{"formula": "gaseous Co(CO)2(NO)", "case": "name: dicarbonyl(nitrosyl)cobalt", "xc": "ωB97X-D3(BJ)", "Co-C distance (center to ligand) [Å]": 1.844, "Co-N distance [Å]": 1.707, "C-Co-C angle [degrees]": 108, "C-Co-N angle [degrees]": 121}
{"formula": "gas-phase reaction CoCp(CO)2 + SiCl(OSiH3)3 → CoCl(CO)2 + Si(OSiH3)3(cyclo[CHCHCHCHCH])", "case": "second reactant: a molecular model of a chloride; surface modeled: silica", "xc": "ωB97X-D3(BJ)", "Co-C distance (reacting bond in the first reactant) [Å]": 2.06, "Co-C Mayer bond order (reacting bond in the first reactant)": 2.08, "Hirshfeld charge on the Co in the first reactant [e]": 0.00, "Si-Cl distance (reacting bond in the second reactant) [Å]": 2.06, "Si-Cl Mayer bond order (reacting bond in the second reactant)": 1.12, "Hirshfeld charge on the Si at the reaction site in the second reactant [e]": 0.57}
{"formula": "the product complex of the gas-phase protolysis CoCp2 + CH3OH → Co(CH3O)Cp + CpH", "case": "doublet", "xc": "ωB97X-D3(BJ)", "Co-C distance (bond that the reaction breaks) [Å]": 2.11, "Co-C Mayer bond order (bond that the reaction breaks)": 1.07, "H-O distance (bond that the reaction breaks) [Å]": 4.49, "H-O Mayer bond order (bond that the reaction breaks)": 0.00, "Co-O distance (bond that the reaction forms) [Å]": 1.80, "Co-O Mayer bond order (bond that the reaction forms)": 0.91}
{"formula": "the transition state of the gas-phase reaction CoCp2 + Si(OH)4 → Co(OSi(OH)3)Cp + CpH", "case": "doublet path; second reactant: a molecular model of a silanol, in a model with no Si-H; surface modeled: silica", "xc": "ωB97X-D3(BJ)", "Co-C distance (breaking bond) [Å]": 2.21, "Co-C Mayer bond order (breaking bond)": 0.89, "H-O distance (breaking bond) [Å]": 1.29, "H-O Mayer bond order (breaking bond)": 0.32, "Co-O distance (forming bond) [Å]": 1.90, "Co-O Mayer bond order (forming bond)": 0.54}
{"formula": "product complex of the gas-phase protolysis CoCp(CO)2 + HCOOH → Co(HCOO)(CO)2 + CpH", "case": "spin singlet", "xc": "ωB97X-D3(BJ)", "Co-C distance (bond that the reaction breaks) [Å]": 2.02, "Co-C Mayer bond order (bond that the reaction breaks)": 2.56, "H-O distance (bond that the reaction breaks) [Å]": 2.32, "H-O Mayer bond order (bond that the reaction breaks)": 0.00, "Co-O distance (bond that the reaction forms) [Å]": 1.98, "Co-O Mayer bond order (bond that the reaction forms)": 0.64}
{"formula": "gaseous CoCp2⁺", "case": "singlet, cation of: bis(cyclopentadienyl)cobalt", "xc": "ωB97X-D3(BJ)", "Co-C distance (center to ligand) [Å]": 2.031, "Cp-Co-Cp angle [degrees]": 180}
{"formula": "gas-phase ligand substitution of Co(CH2CHCH2)(CO)3 with SiH3N(CH3)2, giving Co(N(CH3)2)(CO)3 and releasing SiH3CH2CHCH2", "xc": "ωB97X-D3(BJ)", "Co-C distance (reacting bond in the first reactant) [Å]": 1.99, "Co-C Mayer bond order (reacting bond in the first reactant)": 1.93, "Hirshfeld charge on the Co in the first reactant [e]": -0.02, "Si-N distance (reacting bond in the second reactant) [Å]": 1.72, "Si-N Mayer bond order (reacting bond in the second reactant)": 1.11, "Hirshfeld charge on the Si in the second reactant [e]": 0.34}
{"formula": "gaseous CoCp", "case": "name: (cyclopentadienyl)cobalt", "xc": "ωB97X-D3(BJ)", "Co-C distance (center to ligand) [Å]": 2.116}
{"formula": "gaseous Co(CO)2(NO)(NCMe)⁻", "case": "doublet, anion of: (acetonitrile)dicarbonyl(nitrosyl)cobalt", "xc": "ωB97X-D3(BJ)", "remark": "the ion is at best metastable", "Co-C distance (center to ligand) [Å]": 1.764, "shortest Co-N distance (center to ligand) [Å]": 1.834, "longest Co-N distance (center to ligand) [Å]": 2.023, "C-Co-C angle [degrees]": 100, "smallest C-Co-N angle [degrees]": 114, "largest C-Co-N angle [degrees]": 118}